Calculated properties

Co_Hf in monoclinic HfO2 in P2_1/c (spin state with total moment 4 μB for defect charge -1 and 3 μB for defect charge -2) was studied in HSE06 (remark: from an extrapolated curve; such barriers missed their lab check, and real ones can be far lower), where its classical activation energy for electron capture at charge -1, from the CC diagram equals 1.69 eV.